DFT results

* BeZn3S4 (space group R3m, no. 160): r²SCAN, of the electrons alone, at long wavelengths birefringence magnitude 0.015, index of refraction (n) 2.302